antiparallel bilayer of HfS2 with its upper layer shifted 5/12 of the cell's long diagonal from AbC CbA stacking, at +4% biaxial strain, sites lettered from the bottom, anions in capitals, AbC AcB is at 1/3 by r²SCAN+rVV10 (remark: not checked against measurements) -> E − E(AbC AcB) 7.41 meV per unit cell, van der Waals gap (distance between facing atomic planes) 3.149 Å, electrostatic potential step Δφ across the slab (vacuum above minus below) -1.1 mV
an antiparallel bilayer of PtS2 in AbC CbA stacking, at +4% biaxial strain, sites lettered from the bottom, anions in capitals by rev-vdW-DF2 (remark: not checked against measurements; sensitive to the choice of valence shells) -> E − E(AbC AcB) 133.73 meV per unit cell, van der Waals gap (distance between facing atomic planes) 3.627 Å
antiparallel bilayer of HfSe2 with its upper layer shifted 5/12 of the cell's long diagonal from AbC CbA stacking, at -2% biaxial strain, sites lettered from the bottom, anions in capitals, AbC AcB is at 1/3 by r²SCAN+rVV10 (remark: not checked against measurements) -> E − E(AbC AcB) 7.04 meV per unit cell, van der Waals gap (distance between facing atomic planes) 3.237 Å, electrostatic potential step Δφ across the slab (vacuum above minus below) 49.0 mV
antiparallel (AP) bilayer ZrSe$_{2}$ at 50% of the sliding displacement from AbC/AcB to AbC/BaC, +4% equibiaxial strain, bottom-up stacking notation, uppercase anions by r²SCAN+rVV10 (remark: not checked against measurements) -> E − E(AbC AcB) 14.18 meV per unit cell, van der Waals gap (distance between facing atomic planes) 3.262 Å